DFT results

Task: estimate the r2SCAN+rVV10 result for tetragonal Hf1 Si1 Ti1 (P4/nmm, No. 129) (remark: doubtful: it includes the strain energy of another functional's geometry).
Answer: ΔHf -0.44 eV/atom

Task: estimate the r2SCAN+D3(BJ) result for orthorhombic C₄H₆N₂Te₂Ge (Pmmn, No. 59) (2 GPa) (remark: without LO-TO splitting).
Answer: highest phonon wavenumber at q = 0 (without LO–TO splitting) 3167 cm⁻¹

Q: What does r2SCAN meta-GGA give for Pb2SnHf3O9 (Cmmm)?
A: The directionally averaged hole effective mass (harmonic mean) is 0.567 m_e.

Q: What does rVV10+SOC give for trigonal Ga2 Mn2 Se5 (P3̄m1, No. 164) (remark: not the ground state)?
A: The magnetic moment per atom is 1.04 Bohr magnetons per atom.

Task: estimate the HSE06+D3 result for monoclinic H3 Li1 O2 (C2/m, No. 12) (+1.5% biaxial strain parallel to (001), zero out-of-plane strain).
Answer: average nearest-neighbor distance 1.149 angstrom, minimum distance from O to its nearest neighbors 0.967 angstrom and longest O bond length in the first coordination shell 1.002 angstrom

Q: What does GW (G₀W₀@PBEsol) give for S (P21/c)?
A: The calculated band gap is 3.48 eV.
As measured, S (Fddd) has a band gap of 2.65 eV (direct).

Task: estimate the MACE-MPA-0 (machine-learned potential) result for rhombohedral Al2 Eu1 Pt1 (R3̄m, No. 166).
Answer: ΔHf -0.77 eV/atom

Task: estimate the r2SCAN+rVV10 result for trigonal Mo1 Se8 Sn2 W1 (P3m1, No. 156).
Answer: spectral reflectance at 589 nm 39.43 %, refractive index at a wavelength of 589 nm 3.955, k at 589 nm 1.252, refractive index at a wavelength of 193 nm 1.761 and k at 193 nm 2.494

Task: estimate the DFT-LDA result for moissanite-6H (SiC) (P63mc (form 2) before relaxation) (remark: doubtful: it includes the strain energy of another functional's geometry).
Answer: ΔHf -0.25 eV/atom
When it is measured, the formation enthalpy is -65.2 kJ/mol (6H, 298 K).

Q: What does r2SCAN meta-GGA give for tetragonal Cu2 Ga1 O2 Se2 Y1 (P4mm, No. 99)?
A: The ΔHf is -1.43 eV/atom.

Task: estimate the DFT-LDA result for cubic Cr1 H6 Rb3 (Fm3̄m, No. 225).
Answer: Voigt–Reuss–Hill shear modulus 17.57 GPa, Hill-averaged Young's modulus 43.85 GPa, C11 62.20 GPa, C12 12.39 GPa, C44 13.86 GPa and max. atomic spin moment ms 2.587 Bohr magnetons

Q: What does DFT (PBEsol) give for trigonal Cl1 Cs1 Ge1 O6 (P312, No. 149) (+1.6% [112̄0] uniaxial strain)?
A: The average volume per atom is 14.7 Å^3/atom.

Q: What does PBEsol+DMFT give for Mn4Pt2LiCu (C222)?
A: The largest lasting magnetic moment of any d shell in the paramagnetic regime is 3.777 Bohr magnetons and the maximum equal-time d-shell moment is 3.887 Bohr magnetons.

Task: estimate the AM05 result for Ru3Pd3Al5In (Cmm2) (remark: doubtful: it includes the strain energy of another functional's geometry).
Answer: ΔHf -0.72 eV/atom

Task: estimate the r2SCAN meta-GGA result for cubic K2 O6 Ru1 Ta1 (Fm3̄m, No. 225) (remark: not the ground state).
Answer: C44 100.2 GPa, max. atomic spin moment ms 1.858 Bohr magnetons, Hill-averaged Poisson ratio 0.239, speed of sound (longitudinal, polycrystalline) 7.651 km/s, polycrystalline shear wave velocity 4.482 km/s and ΘD (elastic) 641.4 K

Task: estimate the HSE06 hybrid DFT result for hexagonal Ag1 Au1 Mg3 Rh1 Y3 (P6̄, No. 174).
Answer: density of electronic states g(E) within roughly 0.2 eV on either side of the Fermi level 0.652 states/eV per atom